Simulation summary

r2SCAN+rVV10 on rev-vdW-DF2 geometries run on alpha-phase Al2O3 with a clean exposed (0001) plane, ordered monolayer of the carboxylic acid C13H23F3O2 (R-COOH → RCOO* + H*, R = 12,12,12-trifluorododecyl, H* on a surface anion), molecular coverage 2.56 nm⁻², 1 per periodic cell (remark: not checked against measurements) finished: reaction energy per molecule (from the uncoated surface and the gas, negative if favourable) = -3.12 eV
rev-vdW-DF2//r2SCAN+rVV10 run on amorphous Si3N4 with 4.3 NH2 and 4.3 NH per nm², carrying the product of Mo(C6H6)2 → Mo(C6H6)* + C6H6, reaction Mo(C6H6)* + H2 → Mo(H2)* + C6H6 (with the co-reactant's H-H bond parted), 1.16 nm² cell (remark: not checked against measurements; its edge-sharing tetrahedra may be unusually reactive; one patch of a glass that a learned potential made; the precursor's own reaction is doubtful; the slab has a lower form) finished: reaction energy (from the separated reactants to the separated products) = 2.32 eV
ωB97M-V/C-PCM//B3LYP-D4 run on reaction H2O + Si(GeH3)4 → Si(OH)(GeH3)3 + GeH4 in aqueous solution, undissociated solutes at 1 mol L⁻¹ in pure water, no explicit solvent molecules (remark: checked against only a few measurements) finished: Gibbs energy of reaction at 25 °C = -44.6 kJ/mol
DFT-r2SCAN run on oxygen interstitial (O_i) in low-density amorphous InGaZnO4, density 4.75 g/cc, charge 0, as a peroxide ion, with O bonded to Ga at 1.91 Å, Zn at 2.03 Å, and O bonded to Ga at 1.89 Å, Zn at 2.20 Å (remark: a learned potential made the glass) finished: O-O bond length = 1.468 Å, highest harmonic wavenumber of the defect's atoms, with the host held = 928 cm-1, mean Bader charge of that O = -0.70 e
r2SCAN+rVV10 run on interstitial C at the coincidence interface of B20 CoSi(001) with two sheets of graphene, one solute in every 0.77 nm², 4:15 surface cells coincident, 15° twist, graphene lattice strained by 0.8% and -3% (remark: not checked against measurements; an idealized interface, with no sites tried inside the graphene; may not be fully relaxed; the host has moments that may be an artifact; the interface was relaxed in a higher electronic state) finished: free-surface segregation energy from an interstitial site in bulk CoSi (negative if bound) (solute on the CoSi fracture surface) = -2.72 eV
ωB97M-V/C-PCM//B3LYP-D4 run on germanium–hydrogen bond cleavage in GeH3-H by HF under aqueous conditions, 3 more waters included explicitly, 1 mol dm⁻³ etchant, proceeds directly with no adduct (remark: this method missed its lab check; ωB97M-V's barriers for Ge and SiGe are far above those from measured etch rates) finished: Gibbs energy barrier at 25 °C (largest rise from the reactants or any minimum reached first) = 149.4 kJ/mol, log10 of the Eyring rate per bond in s⁻¹ (25 °C, 1 mol/L of etchant) = -13.4
DFT-HSE06 run on h-boron nitride, Au-on-B substitution (Au_B), chemical potentials referenced to the elemental phases (remark: not checked against measurements) finished: formation energy with Fermi level in mid gap = 10.53 eV, most stable charge with Fermi level in mid gap = 0.00 e, formation energy with Fermi level at valence band top (charge +1) = 9.70 eV, formation energy with Fermi level at valence band top (charge 0) = 10.53 eV, formation energy with Fermi level at valence band top (charge -1) = 13.47 eV, formation energy with Fermi level at valence band top (charge -2) = 17.10 eV
PBE0-D3(BJ)//ωB97X-D3(BJ) run on gas-phase ligand-exchange reaction Ga(C2H5)3 + Al(CH3)3 → Ga(C2H5)2(CH3) + Al(C2H5)(CH3)2 (remark: not checked against measurements) finished: reaction enthalpy at 298 K = 2.6 kJ/mol
r2SCAN + Boltzmann transport with a constant relaxation time run on Co1 Nb4 Si1 (P4/mcc), r2SCAN-optimized geometry (remark: this method missed its lab check on Hall coefficients for a constant mean free path; a component's sign depends on the scattering that is assumed) finished: ordinary weak-field Hall coefficient at 295 K (negative if electron-like) (field along a) = 2.30 ×10⁻¹⁰ m³/C, ordinary weak-field Hall coefficient at 295 K (negative if electron-like) (field along c) = 0.417 ×10⁻¹⁰ m³/C, ordinary weak-field Hall coefficient at 295 K (negative if electron-like) (averaged over directions) = 1.67 ×10⁻¹⁰ m³/C
harmonic transition-state theory on r2SCAN+rVV10//rev-vdW-DF2 run on SiCH3(ads) → CH3(ads) + Si(ads) on the Ni(111) surface (remark: the same calculation in rev-vdW-DF2 missed its lab check on barriers) finished: log10 of the forward rate constant in s⁻¹ (200 °C) = -2.3, log10 of the forward rate constant in s⁻¹ (300 °C) = 0.3, log10 of the forward rate constant in s⁻¹ (400 °C) = 2.2, log10 of the backward rate constant in s⁻¹ (300 °C, per site at unit coverages) = 6.0
r2SCAN+rVV10 run on a free-standing (011) film of 8 cation layers cut from polar orthorhombic (Pca21) Hf0.5Zr0.5O2, polar axis c, Hf and Zr in alternate planes, 1×2 cell, with 3 × (F⁻ added on the positive face and O replaced by F on the negative face) per 75 Å² cell (remark: not checked against measurements) finished: change from the bulk in the spacing between cation layers 1 and 2 (counted from the polarization's positive face) = -16.5 %, change from the bulk in the spacing between cation layers 2 and 3 (counted from the polarization's positive face) = 6.0 %, change from the bulk in the spacing between cation layers 3 and 4 (counted from the polarization's positive face) = -3.7 %, change from the bulk in the spacing between cation layers 4 and 5 (counted from the polarization's positive face) = -1.7 %, change from the bulk in the spacing between cation layers 5 and 6 (counted from the polarization's positive face) = -0.5 %, change from the bulk in the spacing between cation layers 6 and 7 (counted from the polarization's positive face) = 1.7 %
LAK on r2SCAN geometries run on amorphous In-Ga-Zn oxide (In:Ga:Zn = 10:1:1), In atom (bonded to 5 O; 3.43 Å from the defect) at interstitial H (charge +1; as a hydroxyl; nearest metals In at 2.5 Å, In at 2.6 Å, In at 2.7 Å, In at 2.9 Å and In at 3.1 Å) (remark: such values missed their lab check, which had only other elements; a learned potential made the glass; includes a lasting rearrangement of the glass; the sign means little, as η is near 1) finished: quadrupole coupling C_Q of ¹¹⁵In = 353 MHz